1. RuRh2Pd [R-3m], (11-20) surface, 4.0 Å film: PBEsol vacuum work function 4.6 eV
2. Zr-Ti-Nb compound ZrTi3Nb3, film with its surfaces parallel to the (001) planes, about 15 Å thick (on the ordered crystal's own axes): HSE06 vacuum work function 3.2 eV
3. Nb5Ni [Cmmm], (010) surface, 13.2 Å film: HSE06 vacuum work function 4.5 eV
4. MgIr2Sn2, (10-10) film, about 12 Å thick (on the ordered crystal's own axes), with Ru for the outermost Ir: HSE06 vacuum work function 4.4 eV